{"formula": "rhombohedral dichromium trisulfide", "case": "P on the S site, substitution level 1/18", "xc": "DFT (r2SCAN)", "net spin moment of the cell [μB]": 1.004, "largest spin moment on one atom [μB]": 2.947}
{"formula": "LiPdAl2", "sg": "Fm-3m, no. 225", "case": "Mn on the Li site, substitution level 1/8", "xc": "MACE-MPA-0 (machine-learned potential)", "substitution energy [eV]": 0.29}
{"formula": "(10-10) TaCu surface", "sg": "R-3m, no. 166", "case": "6.4 Å thin film", "xc": "DFT-PBE", "work function [eV]": 4.57}
{"formula": "zinc metasilicate", "sg": "C2/m, no. 12", "case": "Cl on the O site (next to 2 Si and 1 Zn), substitution level 1/18", "xc": "DFT-PBEsol", "remark": "doubtful: it includes the strain energy of another functional's geometry", "substitution energy [eV]": 4.64}
{"formula": "LiGdAg2", "sg": "P4/mmm", "xc": "LAK", "net moment [μB per atom]": 2.07}
{"formula": "Ge5Si", "sg": "P3m1", "case": "As substituting for Si (site 2 of 2), 1 in 6", "xc": "DFT-PBEsol", "remark": "doubtful", "net spin moment of the cell [μB]": 0.341, "largest spin moment on one atom [μB]": 0.024}
{"formula": "(11-20) Pb4C3Ge surface", "sg": "P3m1, no. 156", "case": "9.8 Å thin film", "xc": "DFT-PBE", "ionization potential [eV]": 4.18}
{"formula": "SiGe", "sg": "P1, no. 1", "case": "Al on the Si site (site 3 of 6), substitution level 1/12", "xc": "PET-OMAD-S (machine-learned potential)", "substitution energy [eV]": 0.44}